{"compound": "an isolated pair of neutral C and Ge atoms", "system": "lowest electronic state found, relative to the separate atoms", "method": "scalar-relativistic r²SCAN", "remark": "not checked against measurements", "pair potential V(r) at r = 0.125 Å [eV]": 9193.7, "pair potential V(r) at r = 0.15 Å [eV]": 6629.5, "pair potential V(r) at r = 0.2 Å [eV]": 3760.6, "pair potential V(r) at r = 0.25 Å [eV]": 2346.2, "pair potential V(r) at r = 0.3 Å [eV]": 1579.9, "pair potential V(r) at r = 0.35 Å [eV]": 1113.8}